Compound	Symmetry	System	Functional	Remark	Result	experiment
Al3GaN3As	Cm	-	DFT-r2SCAN	-	volume per atom 13 Å³/atom	-
Sn5C4Ge	Cm	-	DFT-r2SCAN	without LO-TO splitting	highest Γ-point phonon frequency 608 cm^-1	-
Ba5Mg	P4/mmm	-	DFT-r2SCAN	-	formation energy 0.0 eV/atom	-
YIn2AlN4	Pm	-	MGGAC	-	hole conductivity effective mass (directional harmonic mean) 1.562 mₑ	-
FeAlGe	P4/nmm	+2.25% shear strain between [110] and [001]	MS-PBEl	-	DOS near EF (about ±0.2 eV) 0.532 states/eV per atom; strain energy 0.301 meV atom⁻¹; shear stress τ 0.684 GPa	-
In4GaP4As	I-4m2	at 2 GPa	mTASK	-	theoretical Eg (direct) 1.788 eV	-
Sr5In	R32	-	DFT-HSE06	doubtful: it includes the strain energy of another functional's geometry	formation energy 0.0 eV/atom	-
Cd2OTe	Pnma	-	SevenNet-l3i5 (machine-learned potential)	-	volume per atom 24 Å³/atom	-
Ni2B	I4/mcm	-2.4% uniaxial strain along [001]	DFT-HSE06	-	theoretical bandgap 0.0 eV	unstrained Ni2B (I4/mcm): band gap = 0 eV (metallic, no gap)
Cd8S2Te5Se	P1	-	DFT-HSE06	-	density 5.483 g/cm³; average distance from each atom to its closest neighbor 2.652 Å; lattice parameter a 7.325 Å; lattice parameter b 7.755 Å; lattice parameter c 8.959 Å; average distance from Se to its 4 nearest neighbors 2.682 Å	-
YNbN2	P63/mmc	+1.5% biaxial strain in the (0001) plane	DFT-r2SCAN	-	min. optical phonon freq. at Γ (imag. as negative) 112.8 cm^-1	-
Mg2Si2PSb3	C2	-	HSEsol	-	volume per atom 27 Å³/atom	-
LaLuNb2O8	I-4	-	DD-RSH-CAM	-	theoretical Eg (direct) 6.977 eV	-
CsRb2KH4	Cmmm	-	DFT-HSE06	-	volume per atom 27 Å³/atom	-
MgRhZn	Pm	-	HISS	-	volume per atom 15 Å³/atom	-
ScPS2	C2/c	-	DFT-r2SCAN	-	formation energy -1.0 eV/atom	-